compound, space group, system, functional, remark, substitution energy [eV]
tetragonal spinel ZnV2O4, -, "Cd_{Zn} defect, 1 in 4", SOGGA, not the ground state; doubtful: it includes the strain energy of another functional's geometry, 1.2
In4Se3S, P63mc, "Cl substituting for S, 1 in 6", rVV10, -, 0.4
MgTa2O6, P42/mnm, "Sn substituting for Ta, 1 in 8", vdW-DF-cx, doubtful: it includes the strain energy of another functional's geometry, 6.2
In3N2P, "P1, no. 1", "S_{N} defect (site 2 of 4), 1 in 16", PBEsol, doubtful, -1.1
LaPbO2Cl, "P2_1/m, no. 11", "Zr_{La} defect, 1 in 6", vdW-DF2, doubtful: it includes the strain energy of another functional's geometry, 2.0
WRuB4, "P-6m2, no. 187", "Hf_{W} defect, 1 in 4", PBEsol, -, 1.0
Ba4AuGa, "P4/mmm, no. 123", "Y_{Ba} defect (next to 5 Ba and 4 Ga), 1 in 16", r2SCAN+SOC, -, 0.1
MgIn2SnAs4, I-42m, "Pb substituting for In, 1 in 10", LDA, doubtful: it includes the strain energy of another functional's geometry, 1.2
Ga6P5Sb, "Cm, no. 8", "Cd_{Ga} defect (site 1 of 4), 1 in 18", LDA, doubtful: it includes the strain energy of another functional's geometry, 1.0
BaSr2S3, "Immm, no. 71", "O_{S} defect (site 1 of 2), 1 in 15", PBEsol, -, -0.3
ordered Rb0.5K0.5PbI3, "R3, no. 146", "Te_{I} defect (site 1 of 2), 1 in 18", MACE-MPA-0+D3(BJ) (machine-learned potential), -, 2.0
Ga3AlSiO8, "Cm, no. 8", "Cl_{O} defect (site 2 of 8), 1 in 16", r2SCAN+D3(BJ), -, 6.2